* monoclinic Bi$_{3}$SbSe$_{3}$Te$_{3}$ (Cm): DFT-PBEsol volume 30 Å³ per atom
* rhombohedral CdZnSn$_{2}$O$_{6}$ (R3): DFT-PBEsol (remark: doubtful: it includes the strain energy of another functional's geometry) energy of formation -1.5 eV per atom